Computed values

Formula, Symmetry, System, Theory, Remark, Electron effective mass [m_0]
SrCaSb2O2Se3, #8, -, OFR2, -, 0.34
BaN3Cl, P21/m, -, PBEsol+D3, -, 1.01
Sn2ZrTiO6, #107, -, PBEsol, doubtful, 0.32
Ba3WO6, #148, -, r2SCAN+rVV10, -, 1.02
TiP2O6F2, #164, "nanosheet, 3 layers", HISS, -, 1.04
Mg4Ti2SiGeN8, #6, -, MN15-L, -, 1.17
BaSb2B2O7, #155, -, r2SCAN, -, 0.66
AsSeCl, #156, -, PBEsol+D3(BJ)+SOC, -, 0.29
BaSnPbTe3, #12, -, r2SCAN, -, 0.21
PdSeO3, #12, "nanosheet, 3 layers", HSE06, -, 0.96
K2TlVSe4, #121, -, r2SCAN, -, 1.28
Pb2CdO2BrCl, P-1, -, LDA, -, 0.43
Mo2SSeTe2, #8, -, r2SCAN+D3(BJ), -, 0.62
Ba2BiNbO6, #12, -, mBEEF, doubtful, 0.50
KGeF2Cl, #11, -, r2SCAN+D3(BJ), doubtful, 2.23
MgZn2Al3Sb3Te3, #8, -, WC, -, 0.09
Sr5N2Se2, C2/m, -, PBEsol, -, 0.23
BaCa4Te2Se3, #8, -, PBEsol, doubtful, 0.37
PbSnSTe, P21/m, -, TM, doubtful, 0.17
ScSb3Se4Te2, #6, -, rVV10, doubtful, 0.25
Li2ZnHfS4, P-42m, -, PBEsol, -, 0.49
CaZnAsCl, #166, -, optB86b-vdW, -, 0.14
Cu2HgGeS3Te, #8, -, HSE06, -, 0.12
Cs2RbTcO4, #121, -, SG4, -, 1.42
Hf3ZrS2Se6, Pm, -, r2SCAN+D3(BJ), -, 0.51
InSbO3, #148, -, r2SCAN+D3(BJ), doubtful, 1.34
AuGaGeSe4, #5, -, HSE06, -, 0.15
Ga3Al2P4Sb, Imm2, -, r2SCAN, -, 0.23
GaB4As3PSb, #1, -, r2SCAN, doubtful, 0.30
Cd4I5Br3, #6, -, rVV10, doubtful: it relaxed to a cell whose proportions differ from the given one's by over 8%, 0.21
MgGa2Se3Te, #5, -, TASK, -, 0.37
ScInW2O8, #164, -, r2SCAN, -, 1.22